Formula & Space group & Case & Functional & Result \\
\hline
PdAu$_2$Ag$_5$ & Pbam, no. 55 & neutral Au$_\text{Pd}$ center, 32-atom cell & r2SCAN-L & DOS within ~0.4 eV of E$_F$ 0.291 states/eV per atom \\
Ti$_4$Ni$_7$Ge$_6$ & Im$\bar{3}$m, no. 229 & - & vdW-DF3-opt1 & DOS within ~0.4 eV of E$_F$ 0.895 states/eV per atom \\
CrAu$_{12}$Ag$_3$ & P4/mmm, no. 123 & - & r2SCAN & DOS within ~0.4 eV of E$_F$ 0.321 states/eV per atom; DOS spin polarization near E$_F$ 4.15 %; largest local spin magnetic moment μ$_{spin}$ 3.985 Bohr magnetons \\
CuGe$_2$P$_3$ & Imm2, no. 44 & - & r2SCAN & DOS within ~0.4 eV of E$_F$ 0.078 states/eV per atom \\
Ca$_3$Ni$_8$In & R3m, no. 160 & - & rMS-RPBEl & DOS within ~0.4 eV of E$_F$ 0.830 states/eV per atom \\
PtNiGa & P-1 & - & HSE06 & DOS within ~0.4 eV of E$_F$ 0.332 states/eV per atom \\
Ba$_2$ScPd$_4$Sb$_3$ & P$\bar{4}$m2, no. 115 & Bi$_\text{Sb}$ center (5-fold site), 16.7% Bi & AM05 & DOS within ~0.4 eV of E$_F$ 0.580 states/eV per atom \\
HfMoSi$_4$ & P4/mmm, no. 123 & - & PBEsol & DOS within ~0.4 eV of E$_F$ 0.281 states/eV per atom \\
ZrTi$_5$C$_6$ & P4/mmm, no. 123 & - & SOGGA & DOS within ~0.4 eV of E$_F$ 0.166 states/eV per atom \\
BaCaSb & P4/nmm, no. 129 & - & optB88-vdW & DOS within ~0.4 eV of E$_F$ 1.159 states/eV per atom \\
Hf$_5$Ti$_2$C$_7$ & C2/m, no. 12 & N$_\text{C}$ center (site 2 of 4), 1 in 21 & PBEsol & DOS within ~0.4 eV of E$_F$ 0.148 states/eV per atom \\
Y2Rh3Si & R-3m & neutral Si-on-Rh antisite, 24-atom cell & r2SCAN+rVV10 & DOS within ~0.4 eV of E$_F$ 0.483 states/eV per atom \\